First-principles data

r²SCAN-D4//ωB97X-D3(BJ) predicts that the gas-phase dissociative ionization e⁻ + GeH2Ph → GeHPh⁺ + H + 2 e⁻ (remark: not checked against measurements) has a thermochemical threshold at 0 K of 10.28 eV.
B2GP-PLYP-D3(BJ)//ωB97X-D3(BJ) gives the dissociation of an isolated RuHCl2 molecule into RuCl2 and H⁻ upon capture of a free electron (remark: not checked against measurements) a thermochemical threshold at 0 K of 1.72 eV.
ωB97M-V//ωB97X-D3(BJ) gives the gas-phase dissociative ionization e⁻ + BMe2(CH2tBu) → BMe(CH2tBu) + CH3⁺ + 2 e⁻ (remark: not checked against measurements) a thermochemical threshold at 0 K of 14.11 eV.
PBE0-D3(BJ)//ωB97X-D3(BJ) predicts that the gas-phase ion-pair formation e⁻ + WH2F4 → WH2F3⁺ + F⁻ + e⁻ (remark: not checked against measurements) has a thermochemical threshold at 0 K of 10.13 eV.
B2GP-PLYP-D3(BJ)//ωB97X-D3(BJ) gives the gas-phase dissociative ionization e⁻ + BaF → Ba⁺ + F + 2 e⁻ (remark: not checked against measurements) a thermochemical threshold at 0 K of 11.03 eV.
r²SCAN-D4//ωB97X-D3(BJ) gives the gas-phase dissociative ionization e⁻ + MoCp2Cl2 → MoCp2Cl⁺ + Cl + 2 e⁻ (remark: not checked against measurements; a ground state's spin is unsure) a thermochemical threshold at 0 K of 9.17 eV.
PBE0-D3(BJ)//ωB97X-D3(BJ) gives the gas-phase ion-pair formation e⁻ + HfCp2Cl → HfCpCl⁺ + Cp⁻ + e⁻ (remark: not checked against measurements) a thermochemical threshold at 0 K of 9.23 eV.
CCSD(T)//ωB97X-D3(BJ) gives the AlH2⁺ + NH2⁻ channel in the electron-impact ion-pair dissociation of gas-phase AlH2(NH2) (remark: not checked against measurements) a thermochemical threshold at 0 K of 11.05 eV.
ωB97M-V//ωB97X-D3(BJ) gives the gas-phase dissociative ionization e⁻ + InMe2(NC4H8) → InMe(NC4H8)⁺ + CH3 + 2 e⁻ (ligand: pyrrolidino) (remark: not checked against measurements) a thermochemical threshold at 0 K of 8.79 eV.
ωB97M-V//ωB97X-D3(BJ) gives the gas-phase ion-pair formation e⁻ + n-Si4H10 → Si2H5⁺ + Si2H5⁻ + e⁻ (parent molecule: tetrasilane) (remark: not checked against measurements) a thermochemical threshold at 0 K of 8.80 eV.
CCSD(T)//ωB97X-D3(BJ) gives the gas-phase dissociative ionization e⁻ + AlH(OtBu) → AlH + OtBu⁺ (rearranged) + 2 e⁻ (remark: not checked against measurements) a thermochemical threshold at 0 K of 9.46 eV.
PBE0-D3(BJ)//ωB97X-D3(BJ) predicts that the gas-phase dissociative ionization e⁻ + SiI(OMe) → Si(OMe)⁺ + I + 2 e⁻ (remark: not checked against measurements) has a thermochemical threshold at 0 K of 9.54 eV.
r²SCAN-D4//ωB97X-D3(BJ) predicts that the gas-phase dissociative electron attachment e⁻ + Si(SiMe3)F2 → Si(SiMe3)F + F⁻ (remark: not checked against measurements) has a thermochemical threshold at 0 K of 2.57 eV.
CCSD(T)//ωB97X-D3(BJ) gives the gas-phase ion-pair formation e⁻ + SeH(vinyl) → Se(vinyl)⁺ (rearranged) + H⁻ + e⁻ (remark: not checked against measurements; a ground state's spin is unsure) a thermochemical threshold at 0 K of 10.84 eV.
PBE0-D3(BJ)//ωB97X-D3(BJ) predicts that the gas-phase dissociative electron attachment e⁻ + ZrEt4 → ZrEt3 + C2H5⁻ (remark: not checked against measurements) has a thermochemical threshold at 0 K of 3.22 eV.
PBE0-D3(BJ)//ωB97X-D3(BJ) gives the gas-phase dissociative ionization e⁻ + TaCl3(NEtMe) → TaCl2(NEtMe)⁺ + Cl + 2 e⁻ (remark: not checked against measurements) a thermochemical threshold at 0 K of 11.05 eV.
CCSD(T)//ωB97X-D3(BJ) gives the process TiHF(g) + e⁻ → TiF(g) + H⁺(g) + 2e⁻ (remark: not checked against measurements) a thermochemical threshold at 0 K of 16.49 eV.
r²SCAN-D4//ωB97X-D3(BJ) predicts that the gas-phase dissociative electron attachment e⁻ + Se(tBu)Cl → SeCl + tBu⁻ (remark: not checked against measurements) has a thermochemical threshold at 0 K of 2.51 eV.
B2GP-PLYP-D3(BJ)//ωB97X-D3(BJ) gives the gas-phase dissociative electron attachment e⁻ + Mo(MeCp)(NO) → Mo(MeCp)⁻ + NO (remark: not checked against measurements; a ground state's spin is unsure; spin-contaminated) a thermochemical threshold at 0 K of 2.42 eV.
ωB97M-V//ωB97X-D3(BJ) predicts that the gas-phase ion-pair formation e⁻ + CoCp(CO)(NH3) → Co(CO)(NH3)⁺ + Cp⁻ + e⁻ (remark: not checked against measurements; a ground state's spin is unsure) has a thermochemical threshold at 0 K of 6.80 eV.
ωB97M-V//ωB97X-D3(BJ) predicts that the gas-phase dissociative electron attachment e⁻ + Mg(OH)(OMe) → Mg(OMe)⁻ + OH (remark: not checked against measurements) has a thermochemical threshold at 0 K of 3.43 eV.
B2GP-PLYP-D3(BJ)//ωB97X-D3(BJ) predicts that the gas-phase dissociative ionization e⁻ + SiPhCl3 → SiPhCl2⁺ + Cl + 2 e⁻ (remark: not checked against measurements) has a thermochemical threshold at 0 K of 11.41 eV.
r²SCAN-D4//ωB97X-D3(BJ) predicts that dissociative ionization of gas-phase MoSCl4 by electron impact to give MoCl4⁺ + S + 2e⁻ (remark: not checked against measurements) has a thermochemical threshold at 0 K of 11.70 eV.
ωB97M-V//ωB97X-D3(BJ) predicts that the gas-phase dissociative electron attachment e⁻ + AlH(NMe3) → AlH⁻ + NMe3 (remark: not checked against measurements) has a thermochemical threshold at 0 K of 0.62 eV.